{"formula": "NbNiSi", "sg": "P4/nmm", "case": "(100) surface, 5.3 Å film", "xc": "r2SCAN meta-GGA", "DOS within ~0.2 eV of EF [states/eV per atom]": 0.857}
{"formula": "(100)-oriented monoclinic PdAu4In surface", "sg": "C2/m", "case": "4.3 Å film", "xc": "MVS", "remark": "doubtful", "work function Φ [eV]": 4.71}
{"formula": "triclinic In6AlGaSe6S2", "sg": "P1", "xc": "r²SCAN+D3(BJ)", "CBM effective mass [mₑ]": 0.16}
{"formula": "ScSeCl", "case": "sheet", "xc": "r2SCAN meta-GGA", "ionization potential [eV]": 6.37}
{"formula": "InGa2N2As", "sg": "Imm2", "case": "(100) surface, 3.4 Å film", "xc": "r²SCAN+SOC", "ionization potential [eV]": 4.48}
{"formula": "(100)-oriented orthorhombic Au2Ag surface", "sg": "Cmcm", "case": "4.1 Å film", "xc": "WC", "remark": "doubtful", "DOS within ~0.2 eV of EF [states/eV per atom]": 0.289}
{"formula": "rhombohedral Sc2Te3 (scandium sesquitelluride)", "sg": "R-3c", "case": "(0001) face, 6.6 Å film", "xc": "optPBE-vdW", "ionization potential [eV]": 4.88}
{"formula": "(001)-oriented orthorhombic Y2HfO5 surface", "sg": "Cmcm", "case": "16.1 Å film", "xc": "DFT (PBEsol)", "calculated lowest direct band-gap energy E_dir [eV]": 3.294}
{"formula": "corundum-type dititanium trioxide", "xc": "PBEsol+DMFT", "long-time d-shell moment in the paramagnet (maximum over sites) [μB]": 0.176, "largest unscreened (instantaneous) d-shell local moment [μB]": 1.338, "quasi-particle mass in units of the bare band mass": 1.381}
{"formula": "(100)-oriented tetragonal LaPtAlSi2 surface", "sg": "I4mm", "case": "8.7 Å film", "xc": "HISS", "DOS within ~0.2 eV of EF [states/eV per atom]": 0.316}
{"formula": "KIrF6", "sg": "R-3m", "case": "(11-20) surface, 11.4 Å film", "xc": "r2SCAN meta-GGA", "maximum local spin moment [μB]": 1.057}
{"formula": "(11-20)-oriented rhombohedral AcCuF6 surface", "sg": "R-3m", "case": "10.7 Å film", "xc": "SevenNet-0 (machine-learned potential)", "surface formation energy [J/m2]": 0.28}
{"formula": "orthorhombic Mn3Fe5Co", "sg": "Imm2", "xc": "DFT (PBEsol)", "DOS within ~0.4 eV of EF [states/eV per atom]": 1.239, "spin polarisation in the vicinity of the Fermi level [%]": 34.32, "maximum local spin moment [μB]": 2.035}
{"formula": "tetragonal MgLaGa2Al", "sg": "I-4m2", "case": "neutral Al_{Mg} defect, 25-atom cell, from the pure elements", "xc": "r2SCAN meta-GGA", "E_form [eV]": 0.01}
{"formula": "tetragonal In2SnS", "sg": "I-42d", "case": "Sb_{Sn} defect, 1 in 8", "xc": "BLYP", "remark": "doubtful: it includes the strain energy of another functional's geometry", "energy of substitution [eV]": -0.17}
{"formula": "rhombohedral Cs3TeO3F3", "sg": "R3", "case": "Cl_{O} defect, 1 in 9", "xc": "r2SCAN meta-GGA", "total spin moment ms of the cell [μB]": 1, "maximum local spin moment [μB]": 0.162}